Simulation summary

Formula	Space group	Method	Magnetic moment per atom [μB/atom]
NbVSe5	P21/m	r2SCAN+rVV10	0.24
Li2MgFeF6	P1	r2SCAN+U	0.40
Sr2SnMoO6	P21/c	DFT (r2SCAN)	0.20
Ag6AmF12	P-1	DFT (r2SCAN)	0.00
Sr2Ag(PO4)2	C2/m	DFT (r2SCAN)	0.00
V2Pt9In	P4/mmm	DFT (r2SCAN)	0.00
Ba4AgZn	P4/mmm	r2SCAN+rVV10	0.11
Cu3ZnCo4O12	Im-3	r2SCAN+U	0.02
Sc5GeSb2	Pnma	DFT (r2SCAN)	0.17
Cu5Sc5O13	P1	DFT (r2SCAN)	0.00
UBiSb	P4/nmm	r2SCAN+rVV10	0.00
RbAg2FeV2O8	P-3	r2SCAN+U	0.00
Ag2Cr3TaS8	P2/m	DFT (r2SCAN)	0.00
NaNpPo2	R-3m	r2SCAN+rVV10	1.00
ScZr2Mn	I4/mmm	DFT (r2SCAN)	0.00
NaBaCeCl6	P-31c	r2SCAN+U	0.11
Hg2CoBr6	C2/c	r2SCAN+U+rVV10	0.00
Cs2ReI6	Fm-3m	r2SCAN+rVV10	0.00
Li2BiNpTe4	P2/m	r2SCAN+rVV10	0.00
ScRuZn	Imma	DFT (r2SCAN)	0.14
Cu2NiTi3(PO4)6	P1	r2SCAN+U	0.00
VPoS2	C2/m	r2SCAN+rVV10	0.28
Ti6FeIr	I4/mmm	DFT (r2SCAN)	0.00
ZrTi2PtN	P4/mmm	DFT (r2SCAN)	0.03
Li5CrBr2Cl6	Cmmm	r2SCAN+U	0.21
BaRu2O8	C2/m	DFT (r2SCAN)	0.18
Ba6Ge2ON	Fm-3m	r2SCAN+rVV10	0.00
Y2GaAl2	C2/m	DFT (r2SCAN)	0.12
Sc3Mn2Co7	R-3m	DFT (r2SCAN)	1.29
VNi12Ga3	P4/mmm	DFT (r2SCAN)	0.12
Ti4MnAl3	P4/mmm	DFT (r2SCAN)	0.06
Sc4Np4O11	Pm	DFT (r2SCAN)	0.00